First-principles data

crystal	system	theory	remark	result
regular network In-O bond near the interface of a-In₃GaZn₂O₈ with an a-Al₂O₃ overlayer	3.3 Å into the amorphous In3GaZn2O8 from interface 2, total charge 0, reaction: In-O + H2 → In-H + H-O	HISS	one path at one site in one model; the bonds that change differ from those named; an end point may not be fully relaxed; not checked against measurements	initial-state energy on the reaction path, measured from the bare neutral site and isolated H₂ 0.58 eV
saddle point for the gas-phase MoOCl₄ + SiH₂Cl₂ → MoO(SiHCl₂)Cl₃ + HCl silylation reaction	singlet pathway	ωB97X-V	-	breaking Mo–Cl bond length 2.66 Å; Mo-Cl Mayer bond order (breaking bond) 0.58; breaking H–Si bond length 1.76 Å; H-Si Mayer bond order (breaking bond) 0.33; incipient Mo–Si bond distance 2.89 Å; Mayer bond order of the forming Mo-Si bond 0.50